Simulation summary

crystal  symmetry  system  functional  remark  result
atomic Cl adsorbed on Si-terminated TiSi(210) (axes b < c < a)  -  -  RPBE//rev-vdW-DF2  the same calculation in rev-vdW-DF2 missed its lab check on binding energies  harmonic-oscillator adsorption free energy at 10 Pa, 200 °C -2.35 eV; harmonic-oscillator adsorption free energy at 10 Pa, 300 °C -2.15 eV; harmonic-oscillator adsorption free energy at 10 Pa, 400 °C -1.95 eV
gaseous Ir(CO)(PH3)  -  name: carbonyl(phosphine)iridium  ωB97M-V//ωB97X-D3(BJ)  -  Ir 5d component of the MO emptied upon vertical ionization 52 %; Ir 6s component of the MO emptied upon vertical ionization 43 %; hole-orbital RMS radius (vertical ionisation) 1.5 Å
tetragonal (P42/nmc) Hf₀.₅Zr₀.₅O₂:Sm with Sm at a cation-site fraction of 12.5% and compensating V_O at an O-site fraction of 3.12%  -  stress-free, one quasi-random Hf14Zr14Sm4O62 cell  r2SCAN+rVV10  this method missed its lab check; the polar phase is strongly distorted; the tetragonal cell is distorted, and is tetragonal only on average; nearer to cubic than to tetragonal  total energy relative to the ferroelectric orthorhombic phase (Pca21) -27.5 meV per formula unit
wurtzite CdS  P63mc  Sb on S's site, with the pure elements as reservoirs  r2SCAN+rVV10 with HSE06 band edges + a polaron self-interaction correction  not checked against measurements  formation energy for E_F in the middle of the band gap 2.89 eV; stable charge state q at midgap E_F 0.00 e
reaction Al(CH3CH(CH2)CH3)2* + ScCp2Cl* → Al(CH3CH(CH2)CH3)2Cl* + ScCp2* on Al/Sc-terminated Al3Sc(111)  -  -  rev-vdW-DF2  this method puts whole depositions too far uphill  reaction energy at infinite separation of the adsorbed species 0.07 eV
first saddle point along the Si–O bond-breaking path for Si(OH)₃-OSiH₃ (SiO₂ cluster model) + F⁻ in water  -  2 further explicit waters, etchant at 1 mol/L, associative path; at this point: Si-F forms  B3LYP-D4/C-PCM  -  d(Si–O) for the bond to the leaving group 1.685 Å; imag. freq. (abs. value) 145 cm-1; Si-F distance (forming bond) 2.118 Å; bond angle between the attacking and departing groups 177 degrees
defective SrHfO₃ in the perovskite structure with 1 O vacancy and 2 Hf-site Y per 8 f.u.  -  lowest arrangement found, stress-free, space group Pm, pseudocubic axes a ≤ b ≤ c, single domain at 0 K and fixed strain  DFT-LDA  the same calculation in r2SCAN+rVV10 missed its lab check  smallest principal component of the static permittivity tensor 23.4; middle principal value of the diagonalised static permittivity tensor 25.7; max. principal static k-value 33.0
amorphous indium-gallium oxide (1:1 In:Ga)  -  In atom (bonded to 5 O; 3.72 Å from the defect) at interstitial H (charge -1; as H on metal; nearest metals Ga at 1.7 Å, In at 2.0 Å, Ga at 2.7 Å, In at 3.3 Å and In at 3.3 Å)  r²SCAN  such values missed their lab check, which had only other elements; a learned potential made the glass; usually not the lowest form at this charge  ¹¹⁵In NQCC (C_Q) 245 MHz; electric-field-gradient (EFG) asymmetry η 0.05
Al(111) with 0.9×10¹⁴ cm⁻² Br adsorbed on the terrace  -  etch step *AlBr + *Br → AlBr2(g) (the Al is an adatom, and takes Br from the terrace), 1.10 nm² cell  RPBE//r2SCAN+rVV10  not checked against measurements; the saddle may be that of another motion  E_a 0.06 eV; reverse reaction barrier with the products still adsorbed 0.30 eV
pristine W(110)  -  reaction Zr(NMe2)4 → Zr(NMe2)3* + NMe2* (Zr(NMe2)4 = tetrakis(dimethylamido)zirconium) at a full inhibitor layer of bis(dimethylamino)dimethylsilane (bound by SiMe2(NMe2)2 → SiC4H12N* + C2H6N*; 1.3 per nm²), 1.48 nm² cell  optB88-vdW//r2SCAN+rVV10  not checked against measurements; a product has no bond to the surface, and might desorb; includes a rearrangement of the surface; the inhibitors move aside, over an unknown barrier  reaction energy to the adsorbed products, relative to the separated reactants -0.93 eV
the gas-phase dissociative electron attachment e⁻ + AlH2Et → AlH2⁻ + C2H5  -  -  ωB97M-V//ωB97X-D3(BJ)  not checked against measurements  thermodynamic threshold energy at 0 K 2.21 eV
(100)-oriented Si₀.₅Ge₀.₅ in the 2×1 dimer reconstruction with one chemisorbed H at every dimer atom  -  C atom (in C3H7O2; bonded to H, 2 O and C) of reacted EtCOOH (turned into C3H7O2 (with H from the slab, on Si)), coverage 0.82 per nm²  r2SCAN ΔSCF on r2SCAN+rVV10 geometries  not checked against measurements; one random arrangement of the alloy; other products may be lower  core-level C 1s binding-energy shift (relative to C bonded to 2 O and C in gaseous EtCOOH) -2.53 eV; initial-state part of the C 1s shift (relative to C bonded to 2 O and C in gaseous EtCOOH) -0.28 eV; final-state (screening) part of the C 1s shift (relative to C bonded to 2 O and C in gaseous EtCOOH) -2.25 eV